Compound  Space group  Case  Theory  Result
InPtZn  Imma  +1.2% uniaxial strain along [001]  DFT-PBEsol  longest distance from Pt to its first shell of neighbours 3.050 Å; mean transverse strain -0.593 %
ordered PtGe0.25Si0.75  Cmc2_1, #36  -  DFT-r2SCAN  longest distance from Pt to its first shell of neighbours 3.032 Å